First-principles data

| formula | space group | system | method | result | experiment |
|---|---|---|---|---|---|
| Ta$_3$AlC$_2$ MAX phase | - | Cd at the Al position, 25% Cd doping | r²SCAN | length of lattice vector a 3.102 Å; unit cell dimension c 19.37 Å; ⟨d⟩ from the doped site to its 12 NNs 3.083 Å; relative change in volume per atom 1.612 % | - |
| ordered Mg$_{0.5}$Zn$_{0.5}$Te | P$\bar{4}$m2, #115 | - | GGA-PBE | length of lattice vector a 4.472 Å; unit cell dimension c 6.394 Å | - |
| MgO | R$\bar{3}$m, #166 | F at the O position (site 1 of 4), 4.17% F doping | GGA-PBEsol | length of lattice vector a 2.990 Å; unit cell dimension c 59.69 Å; ⟨d⟩ from the doped site to its 6 NNs 2.225 Å; relative change in volume per atom 2.362 % | - |
| Ta | Im-3m | Hf substituting for Ta, 6.25% Hf | r²SCAN | length of lattice vector a 3.322 Å; ⟨d⟩ from the doped site to its 8 NNs 2.918 Å; relative change in volume per atom 1.220 % | - |
| NaYF4 | R-3m | - | GGA-PBE | length of lattice vector a 3.951 Å; unit cell dimension c 19.14 Å; crystallographic density D$_x$ 3.617 g/cm3; average distance from each atom to its closest neighbor 2.276 Å; minimum nearest-neighbour distance 2.156 Å | NaYF4 (β, fluorite structure, Fm-3m): density = 3.87 g/cm³ (298 K) |
| W$_5$Re$_2$ | C2/m, #12 | - | GGA-PBEsol | length of lattice vector a 18.05 Å; b-axis lattice constant 4.420 Å; unit cell dimension c 2.717 Å; crystallographic density D$_x$ 19.90 g/cm3; average distance from each atom to its closest neighbor 2.682 Å; conventional unit cell angle β 96.08 deg | - |
| NaBiTe$_2$ | R$\bar{3}$m, #166 | Sn at the Bi position, substitution level 1/7 | GGA-PBE | length of lattice vector a 4.490 Å; unit cell dimension c 22.96 Å; ⟨d⟩ from the doped site to its 6 NNs 3.118 Å; relative change in volume per atom -0.655 % | - |
| zinc-blende Si$_{0.5}$Sn$_{0.5}$ | - | - | GGA-PBEsol | length of lattice vector a 5.992 Å | - |
| TaHfSe4 | P2/m | - | PBE+D3(BJ) | length of lattice vector a 6.088 Å; b-axis lattice constant 3.561 Å; unit cell dimension c 6.191 Å; crystallographic density D$_x$ 8.354 g/cm3; average distance from each atom to its closest neighbor 2.613 Å; conventional unit cell angle β 90.09 deg | - |
| TaN | P$\bar{3}$m1, #164 | - | r²SCAN | length of lattice vector a 2.907 Å; unit cell dimension c 5.901 Å | - |
| WS2 | P63/mmc | under -1.5% of biaxial strain in the (0001) plane | PBE+D3(BJ) | length of lattice vector a 3.106 Å; unit cell dimension c 12.19 Å | unstrained WS2 (tungstenite, P63/mmc): a = 3.18 Å |
| zinc-blende AlP | F$\bar{4}$3m, #216 | Cd at the Al position, substitution level 1/27 | GGA-PBE | length of lattice vector a 5.521 Å; ⟨d⟩ from the doped site to its 4 NNs 2.534 Å; relative change in volume per atom 0.782 % | - |